Mg2LaCu9 (P63/mmc): theory against experiment

Lattice constant c. Calculations give 15.8 Å with DFT (LDA). Measurements give 16.263 Å (TbCu9Mg2 type).

Lattice constant a. Calculations give 4.955 Å with DFT (LDA). Measurements give 5.073 Å (TbCu9Mg2 type).